DFT results

Formula & Space group & Case & Theory & Remark & Result \\
\hline
(112̄0) ScCu₂N₂Cl surface & P6̄m2 & 9.5 Å film & DFT-PBEsol & - & density of states within about 0.2 eV of the Fermi energy 0.726 states/eV per atom \\
Fe2CoNi & P4/mmm & (110) surface, 6.8 Å film & DFT (LDA) & - & density of states within about 0.2 eV of the Fermi energy 1.519 states/eV per atom; spin polarization near EF -8.01 %; largest on-site spin moment 2.576 μ_B \\
TiSSe & P3m1 & free-standing 2D crystal, 1 layer & PBE+D3(BJ) & - & density of states within about 0.2 eV of the Fermi energy 0.259 states/eV per atom \\
AuCdSn₂ & - & thin (101̄0)-oriented layer, about 12 Å thick (on the ordered crystal's own axes) & DFT-PBEsol & - & density of states within about 0.2 eV of the Fermi energy 0.386 states/eV per atom \\
AlRu & - & thin (110)-oriented layer, about 8 Å thick, with Ga for the outermost Al & DFT (LDA) & - & density of states within about 0.2 eV of the Fermi energy 0.934 states/eV per atom \\
InAuSb₂ & P3m1 & - & DFT-PBEsol & - & density of states within about 0.2 eV of the Fermi energy 0.524 states/eV per atom; mean Fermi velocity ⟨vF⟩ 6.581 10⁵ m/s \\
(010) Hf₂Zr₃C₂N₃ surface & Immm & 9.1 Å film & DFT-PBEsol & - & density of states within about 0.2 eV of the Fermi energy 0.171 states/eV per atom \\
(001) BaSn surface & Cmcm & 7.1 Å film & DFT-PBE & - & density of states within about 0.2 eV of the Fermi energy 1.040 states/eV per atom \\
(100) rhodium germanide surface & Pnma & 11.3 Å film & AM05 & - & density of states within about 0.2 eV of the Fermi energy 0.573 states/eV per atom \\
(001) palladium monosilicide surface & P2₁3 & 7.2 Å film & DFT-r2SCAN & - & density of states within about 0.2 eV of the Fermi energy 0.303 states/eV per atom \\
(112̄0) molybdenum phosphide surface & P6₃/mmc & 6.4 Å film & DFT-r2SCAN & - & density of states within about 0.2 eV of the Fermi energy 0.808 states/eV per atom \\
(110) zinc blende tantalum carbide surface & - & 5.1 Å film & DFT-PBE & doubtful & density of states within about 0.2 eV of the Fermi energy 0.272 states/eV per atom \\